{"formula": "monoclinic Cu2MgSiTe3S", "sg": "Cm", "case": "(010)-oriented surface", "xc": "r2SCAN", "surface energy [J/m²]": 0.5}
{"formula": "tetragonal V3Si2", "sg": "P4/mbm", "case": "(211)-oriented surface", "xc": "PBEsol", "work function [eV]": 4.5}
{"formula": "CoBe16Sn7Ge8As32", "sg": "P-4", "xc": "r2SCAN", "shear modulus [GPa]": 47, "Young's modulus [GPa]": 115}
{"formula": "monoclinic Ti8CN2", "sg": "C2/m", "case": "dilute Cu dopant", "xc": "r2SCAN", "heat of solution of Cu [eV]": 1.83, "heat of solution of Cu at saturation [eV]": 2.18, "change of volume by one atom of Cu [Å³]": -4.6, "excess of the heat at saturation over that from the element [eV]": 0.35}
{"formula": "trigonal Lu8Y7MoO24", "sg": "P-3m1", "case": "(11-21)-oriented surface", "xc": "r2SCAN", "remark": "may be polar", "surface energy [J/m²]": 1.4}
{"formula": "triclinic Zn3Al2Te6", "sg": "P1", "xc": "HSE06", "theoretical least direct gap [eV]": 2.30, "theoretical band gap with spin-orbit coupling [eV]": 1.99}
{"formula": "tetragonal BaAl4Sb2O12", "sg": "I4/m", "xc": "HSE06", "volume [Å³ per atom]": 11}
{"formula": "monoclinic Bi5Ga2O12", "sg": "C2/m", "xc": "r2SCAN+rVV10", "shear modulus [GPa]": 47, "Young's modulus [GPa]": 128}
{"formula": "orthorhombic perovskite CaIrO3", "case": "(010)-oriented surface, slab: large", "xc": "r2SCAN", "adsorption energy of NH3 by r2SCAN [eV]": -1.82}
{"formula": "tetragonal LiNiSbO4", "sg": "P4122", "case": "neutral oxygen-site vacancy", "xc": "r2SCAN+U", "change of the net moment by a vacancy [μB]": 0.00}
{"formula": "triclinic K8Ag8YBi7Cl40", "sg": "P-1", "case": "(11-1)-oriented surface", "xc": "r2SCAN", "surface energy [J/m²]": 0.1}
{"formula": "tetragonal Ca2SiN2", "sg": "P42/mbc", "case": "spin polarization neglected", "xc": "r2SCAN", "density [g/cm³]": 3.01, "cohesive energy [eV/atom]": 4.87, "states at Fermi level [per eV per atom]": 0.074}